First-principles data

r2SCAN predicts that the (100) facet of Ag3Au2Pd2 (C2/m, No. 12) (8.8 Å thick) has a density of states within about 0.2 eV of the Fermi level of 0.260 states/eV per atom. r²SCAN+D4 predicts that Cd2KF5 (Immm, No. 71) has a computed widest gap near the Fermi level of 4.115 eV and a computed gap between filled and empty levels of 4.115 eV. PBEsol gives the (100) facet of Si7C (I-42m, No. 121) (5.2 Å thick) an ionization energy of 4.37 eV. SOGGA predicts that Al6GaZn5Hf4 (Fmmm, No. 69) (intermediate defect pair) (remark: doubtful: the average over energy may be far from the value at the Fermi level itself, and can even change the other way) has a density of states within about 0.4 eV of the Fermi level of 0.278 states/eV per atom. PBEsol gives a V_Ti× center (site 1 of 2) in Ti4C2PSe (P-6m2, No. 187) (vs. pure elements, 32 atoms/cell) a defect formation energy of 4.81 eV. HSE06 gives Cd substituting for Bi (next to 1 Bi and 3 Pd) in PtPd3Bi8 (R-3) (1 in 16) a substitution energy of 0.41 eV. r2SCAN gives NiCr2B2 (Immm, No. 71) a lattice constant a of 3.028 Å, a lattice constant b of 4.349 Å and a lattice constant c of 6.583 Å. r²SCAN0 gives As substituting for Bi (site 3 of 4) in MgBi4O8 (P1) (1 in 8) a computed gap between filled and empty levels of 3.233 eV.